First-principles data

[r2SCAN+rVV10] La4Pd2ThTe8 (space group #5): ΔH_f = -1.56 eV atom⁻¹
[DFT (r2SCAN)] Al16O23 (space group P1): shear modulus of elasticity = 109 GPa, E = 276 GPa
[DFT (r2SCAN)] ZnBe(CN2)2 (space group #24): K_0 = 96 GPa
[hybrid DFT (HSE06)] Ba2InAsTe2 (space group #62): calculated minimum direct energy gap = 1.17 eV, calculated band gap with SOC = 1.07 eV
[r2SCAN+U] LiCrSiO4 (space group #62): calculated bandgap energy = 2.97 eV
[DFT (r2SCAN)] ZrCu (001) surface (space group #63): γ_surf = 1.85 J/m2
[r2SCAN+D4] Au2TiTe6 (space group P-3m1) (remark: the magnetic order is undecided): maximum atomic magnetic moment μ_max = 0.13 Bohr magnetons, magnetisation μ_0M = 0.01 T, absolute spin polarisation at the Fermi level = 21 %, energy gain of the FM state over the most stable alternative spin configuration = 0.0 meV per magnetic atom
[DFT (r2SCAN)] BaHfTe3 (space group Cmcm): ΔH_f = -1.40 eV atom⁻¹
[r2SCAN+rVV10] Y2Ni2Si2I (space group #139): magnetization M = 0.00 Bohr magnetons per atom
[hybrid DFT (HSE06)] alpha-Mg2SiO4: calculated minimum direct energy gap = 6.70 eV [experiment: band gap 8.8 eV (forsterite, olivine, approximate)]
[DFT (r2SCAN)] ZrAl3-type Pd3Tl (space group I4/mmm): K_0 = 150 GPa
[learned potential, on a structure that it relaxed and DFT didn't] Fe2Mo3O12 (100) surface (space group #60), slab: large: MLIP adsorption energy of OH at the MLIP-relaxed geometry, without DFT relaxation = 2.15 eV
[DFT (r2SCAN)] Sr3Ni6As2P4 (space group Immm), (011) surface: DFT-r2SCAN adsorption energy of atomic hydrogen = 0.06 eV, energy of adsorption of CO (r²SCAN meta-GGA) = -1.24 eV, r²SCAN adsorption energy difference ΔE_H − ΔE_CO = 1.31 eV
[DFT (r2SCAN)] Li2Ni23O24 (space group #10): ΔH_f = -1.19 eV atom⁻¹
[DFT (r2SCAN)] ZnGaPS (space group #25): density ρ = 4.12 g/cc, energy relative to the most stable decomposition products = 21 meV per atom, crystal binding energy relative to isolated atoms = 3.40 eV atom⁻¹
[DFT (r2SCAN)] Sc6SiS5 (space group #12): V/N = 18.2 Å³/atom
[DFT (r2SCAN)] Co2WN3 (space group #44): magnetization M = 0.00 Bohr magnetons per atom
[DFT (r2SCAN)] RhPO4 (space group #62): density ρ = 5.16 g/cc, energy relative to the most stable decomposition products = 39 meV per atom, crystal binding energy relative to isolated atoms = 5.05 eV atom⁻¹
[DFT (r2SCAN)] Rb4SiO4 (space group #82), no spin: V/N = 20.8 Å³/atom
[DFT (r2SCAN)] MnGa (space group Pnma): K_0 = 87 GPa
[the study of doping limits (r2SCAN+rVV10, against HSE06's band edges)] Si2Te3 (space group P-3): p-type pinning energy relative to the VBM = -0.06 eV
[r2SCAN+D4] Lu2TaS6 (10-10) surface (space group #162): γ_surf = 0.41 J/m2
[the study of doping limits (r2SCAN, against HSE06's band edges)] K2ZnS2 (space group Ibam): p-type pinning energy relative to the VBM = 0.11 eV, n-type doping limit (E_CBM − E_F) = 0.67 eV
[DFT (r2SCAN)] Ni2ZrAl (space group Fm-3m): shear modulus of elasticity = 36 GPa, E = 100 GPa